First-principles data

With r²SCAN, we obtain for a S-for-Se substitution (S(Se)) (site 1 of 2) in CdSe (Pmmn) (1 in every 12 substituted) a calculated largest gap near E_F of 1.152 eV and a calculated gap between the highest occupied and lowest unoccupied levels of 1.152 eV. In experiments on CdSe (phase not stated), the band gap is 1.7 eV (n-type electrode).

Calculations on C3Mo2W4 (Cm) with PBEsol yield a density of electronic states g(E) within roughly 0.4 eV on either side of the Fermi level of 0.572 states/eV per atom.

Calculations on a neutral vacancy on the Mg sublattice (V(Mg)) (next to 3 Se and 1 Te) in Cd3Mg2Se2Te3 (Cm) (calculated in a cell of 30 atoms) with HSE06 yield a calculated largest gap near E_F of 2.006 eV and a calculated gap between the highest occupied and lowest unoccupied levels of 0.000 eV.

With r²SCAN, we obtain for F2HNa (Pnnm) a CBM effective mass of 0.60 m_e.

With optB88-vdW, we obtain for a B3TaTi(001) slab (Cmcm) (film thickness 7.7 Å) (remark: doubtful: it includes the strain energy of another functional's geometry) a surface formation energy of 3.9 J/m2.

Calculations on a neutral Zr-on-Hf antisite in Hf2ZrW3C6 (C2/m) (24-atom cell) with r²SCAN yield a density of electronic states g(E) within roughly 0.4 eV on either side of the Fermi level of 0.269 states/eV per atom.

With HSE06, we obtain for a neutral vacancy on the Sb sublattice (V(Sb)) in Ga4P3Sb (I-42m) (calculated in a cell of 32 atoms) (remark: doubtful: a hybrid seldom loses a moment, so this one has probably kept a false state from its start) a calculated largest gap near E_F of 0.583 eV, a calculated gap between the highest occupied and lowest unoccupied levels of 0.000 eV, a total spin moment per cell of 0.000 μB and a largest local magnetic moment (spin contribution) of 0.000 μB.

Calculations on a Ca2Ga2Sr(100) slab (P4/mbm) (film thickness 12.3 Å) with BLYP (remark: doubtful: it includes the strain energy of another functional's geometry) yield a surface formation energy of 0.6 J/m2.

Calculations on a neutral C interstitial defect (C(i)) in Ag2Al7Ca3 (R-3m) (calculated in a cell of 48 atoms) with r2SCAN+D3(BJ)-ATM+SOC yield a density of electronic states g(E) within roughly 0.4 eV on either side of the Fermi level of 0.344 states/eV per atom.

With optB88-vdW, we obtain for Sn substituting for Mg (next to 12 Cu, 1 In and 3 Mg) in Mg3Cu8In (P3m1) (1 in 9) a density of electronic states g(E) within roughly 0.4 eV on either side of the Fermi level of 0.340 states/eV per atom.

With EAM (force field), we obtain for AuCuPd3 (C2/c) a lowest zone-center optical phonon frequency (negative if imaginary) of 54.70 1/cm.

With HSE06, we obtain for the (010) surface of LiTlZnSe2 (C2/m) (6.2 Å film) a mean distance to the closest neighbouring atom of 2.521 Å, an extent of the slab's atomic coordinates along the surface normal of 4.559 Å and a separation of the closest pair of atoms of 2.379 Å.